tantalum aluminum carbide Ta2AlC (P63/mmc), Na on the Ta site (NaTa)
functional: r2SCAN
Na magnetic moment: 0 μB
relaxation volume: 4.7 Å^3
shortest sodium-carbon distance: 2.33 Å
shortest sodium-aluminum distance: 2.78 Å

Hf (P63/mmc), Na migration by the vacancy mechanism, on Hf's site, paired with a vacancy of Hf
functional: r2SCAN
magnetic moment of Na at the transition state: 0 μB
relaxation volume at the saddle point: -5.7 Å^3
d_min(Na-Hf) at the TS: 3.11 Å